We ran r2SCAN on Nb4Ru [R-3m] and found that its net magnetization is 0.00 μ_B/atom.
In experiments on ScAlO3 (Pnma), the density is 4.28 g/cm³ (perovskite). When orthorhombic perovskite scandium aluminate is calculated with r2SCAN, the density is 4.29 g cm⁻³, the formation energy with respect to competing phases is 15 meV per atom and the crystal binding energy relative to isolated atoms is 6.80 eV per atom.
When the (103) Ca$_{2}$Pd$_{3}$ surface [Immm, orthorhombic] is calculated with r2SCAN+rVV10, the work function φ is 3.26 eV.
We ran r2SCAN on Sr3Au4Sn4 [Immm] and found that its shear modulus is 22 GPa and its Young's modulus of elasticity is 57 GPa.
We ran r2SCAN+U+rVV10 on FeN$_{3}$O$_{3}$Cl [P6$_{3}$mc, hexagonal] and found that its volume is 16.4 Å^3/atom.
When the (14-50) surface of Ag6In [R-3] is calculated with r2SCAN, the surface energy per unit area is 0.86 J/m2.
We ran r2SCAN+rVV10 on HgZnTe2 [I-42d] and found that its formation energy is -0.34 eV per atom.
We ran r2SCAN on the (10$\bar{1}$4) UNbC$_{2}$ surface [R$\bar{3}$m, rhombohedral] and found that its work function φ is 2.85 eV.
We ran r2SCAN on the (010) surface of CaTaO2N [Pmc21] and found that its surface energy per unit area is 1.16 J/m2.
We ran r2SCAN on the (0001) VFe$_{6}$Ge surface [R$\bar{3}$m, rhombohedral] and found that its surface energy per unit area is 2.06 J/m2.
When RuTe2 [Pa-3] is calculated with r2SCAN, the B$_{0}$ is 120 GPa.
When ordered BeGeAs$_{1.5}$P$_{0.5}$ [C2, monoclinic] is calculated with r2SCAN, the a-axis lattice thermal conductivity at 300 K (r2SCAN, phonon BTE) is 40.49 W/(m K), the lattice thermal conductivity along the b axis at 300 K (BTE, r2SCAN) is 41.74 W/(m K), the lattice thermal conductivity κ$_{L}$ in the c direction at 300 K from the phonon BTE with the r2SCAN functional is 41.20 W/(m K), the phonon mean free path at 50% cumulative lattice thermal conductivity at 300 K (BTE, r2SCAN) is 298.6 nm, the mean κ$_{lat}$ at 300 K with no phonon–isotope scattering (r2SCAN phonon BTE) is 44.93 W/(m K) and the 4-phonon to total scattering rate ratio τ$_{4ph}$⁻¹/τ$_{tot}$⁻¹ for heat-carrying modes at 300 K (r2SCAN) is 5.34 %.